First-principles data

Within HSE06 at r2SCAN's lattice, Ag_Zn–Na_Zn in wurtzite zinc monoxide (q = -1, point group Cs) is found to have an average distance between the defect Na atom and 4 neighboring O atoms of 2.192 Å.